Calculated properties

Q: What does r2SCAN give for NaKRbSb [P6_3mc, hexagonal]?
A: The strong-absorption onset (α = 10 μm⁻¹) is 1.912 eV, the R at 589 nm is 34.29 %, the real refractive index (589 nm) is 3.438, the k (589 nm) is 1.109, the real refractive index (193 nm) is 0.828 and the k (193 nm) is 0.843.

Q: What does PET-OMat-S (machine-learned potential) give for Ni3Ge [P6_3/mmc, hexagonal]?
A: The ΔHf is -0.3 eV atom⁻¹.
Experiment gives Ni3Ge (Pm-3m) a formation enthalpy of -117 kJ/mol, or -0.303 eV/atom.

Q: What does PBEsol give for BiSn3Ni4 [Cm, monoclinic]?
A: The mean atomic volume is 17 A^3/atom.

Q: What does RPA@r2SCAN give for AgKO2 [Pmmm, orthorhombic]?
A: The ΔHf is -0.7 eV atom⁻¹.